DFT results

Task: estimate the HSE06+D3 result for chalcopyrite InGaSb2.
Answer: formation enthalpy -0.15 eV atom⁻¹

Task: estimate the r²SCAN+rVV10 result for rhombohedral Li6Bi7Te14 (2-1-13) (R-3).
Answer: surface energy σ 0.41 J m-2

Q: What does r²SCAN give for the (11-20) surface of Mg3Pt5Be (P-62m)?
A: The surface energy σ is 1.56 J m-2.

Task: estimate the r²SCAN result for Zn2AuAlTe4 (I-42m).
Answer: mean atomic volume 29.3 Å³ per atom

Task: estimate the r²SCAN+rVV10 result for rhombohedral K8H3O (R-3m).
Answer: exfoliation energy without dispersion correction 28.7 meV Å⁻²

Q: What does HSE give for layered perovskite Sr2Nb2O7 (Cmc2_1)?
A: The calculated VBM–CBM gap is 4.20 eV.
Measurements on it find a band gap of 3.9 eV (layered perovskite).

Q: What does r²SCAN give for the (110) surface of FeCo3Ga4 (Im-3m)?
A: The surface energy σ is 1.58 J m-2.

Task: estimate the r²SCAN result for the (132) surface of ScTi3Ru6Si2 (Immm).
Answer: surface energy σ 2.46 J m-2

Task: estimate the r²SCAN result for cubic ScW2Mo (331) (F-43m).
Answer: surface energy σ 2.48 J m-2

Task: estimate the r²SCAN result for CsNa3LiCa2Lu9O18 (Cm).
Answer: net spin moment 0.00 μB/atom

Task: estimate the r²SCAN result for NbMo3Co4Si4 (Pm).
Answer: mean E_vac for a set of vacancies 1.87 eV

Task: estimate the band alignment (HSE06, as a correction to r²SCAN+rVV10) result for monoclinic Cs3TlW2S8 (010) (Pc) (against: water).
Answer: CBM energy above the H⁺/H₂ level at pH 7 (HSE06) 0.80 eV, E(O₂/H₂O) − E_V (HSE06, pH 7) 0.85 eV and lesser of the H₂ and O₂ evolution margins in neutral water at the lowest-energy facet with the HSE06 hybrid functional 0.80 eV

Q: What does r²SCAN give for monoclinic Tl2Si2O7 (C2/m)?
A: The crystallographic density D_x is 6.80 g/cc, the energy above the convex hull of competing phases is 17 meV atom⁻¹ and the cohesive energy (E_coh) is 5.02 eV atom⁻¹.

Q: What does r²SCAN give for Ra2InPaO6 (Fm-3m)?
A: The mean atomic volume is 16.5 Å³ per atom.

Q: What does r²SCAN give for tetragonal Rb2MgZnF6 (P4/mmm)?
A: The net spin moment is 0.00 μB/atom.

Task: estimate the r²SCAN result for trigonal KCo20As6 (P-3m1).
Answer: mean atomic volume 13.4 Å³ per atom

Task: estimate the r²SCAN+U result for monoclinic Zn6Ni23FeO30 (Cm).
Answer: formation enthalpy -1.31 eV atom⁻¹

Task: estimate the r²SCAN+rVV10 result for tetragonal K3Ta(O2)4 (I-42m).
Answer: K_0 43 GPa

Task: estimate the r²SCAN+U result for orthorhombic MgNiSiO4 (Imma).
Answer: mean atomic volume 9.3 Å³ per atom

Task: estimate the r²SCAN+rVV10 result for wurtzite-derived Mg2PN3.
Answer: shear elastic modulus 94 GPa and E-modulus 237 GPa

Q: What does r²SCAN+rVV10 give for monoclinic RbAlSe2 (C2/c)?
A: The crystallographic density D_x is 3.65 g/cc, the energy above the convex hull of competing phases is 21 meV atom⁻¹ and the cohesive energy (E_coh) is 3.83 eV atom⁻¹.

Task: estimate the r²SCAN result for triclinic CaMgMo6Se8 (P-1).
Answer: shear elastic modulus 33 GPa and E-modulus 83 GPa

Q: What does r²SCAN give for orthorhombic CsInO2 (Pna2_1)?
A: The shear elastic modulus is 17 GPa and the E-modulus is 45 GPa.

Task: estimate the r²SCAN result for cubic LiHf3Al2 (Fd-3m).
Answer: net spin moment 0.00 μB/atom

Task: estimate the r²SCAN result for rhombohedral Sn7Ge9O24 (R3).
Answer: calculated VBM–CBM gap 2.82 eV

Task: estimate the r²SCAN result for CuTiS2 (R3m).
Answer: crystallographic density D_x 4.45 g/cc, energy above the convex hull of competing phases 77 meV atom⁻¹ and cohesive energy (E_coh) 4.72 eV atom⁻¹

Q: What does r²SCAN give for orthorhombic Ir2SnAs4Te (001) (Pnnm)?
A: The surface energy σ is 0.79 J m-2.

Task: estimate the r²SCAN+rVV10 result for orthorhombic Sr2(CO3)(OH)2 (001) (Cmcm).
Answer: semilocal ionization energy 4.15 eV and EA (semi-local DFT) 0.30 eV

Task: estimate the HSE result for K2NiF4-type Ba2PbO4.
Answer: calculated smallest direct band-gap energy E_g,dir 3.28 eV and crystallographic density D_x 7.37 g/cc
Experiment gives it a density of 7.34 g/cm³ (tetragonal).

Task: estimate the a learned potential, on a structure that the potential relaxed and DFT didn't result for trigonal NaGe2 (P-3m1).
Answer: MLIP-relaxed volume (no DFT relaxation) 24.41 Å³ per atom, energy of formation ΔE_f from a machine-learned interatomic potential at the geometry optimized with that potential rather than DFT -0.017 eV atom⁻¹ and MLIP energy above competing phases (MLIP-relaxed structure, no DFT relaxation) 89 meV atom⁻¹

Q: What does r²SCAN give for cubic Lu6Os6Ga16Si (Fm-3m)?
A: The shear elastic modulus is 73 GPa and the E-modulus is 181 GPa.

Q: What does r²SCAN give for AcThRh2 (Pmmn)?
A: The net spin moment is 0.00 μB/atom.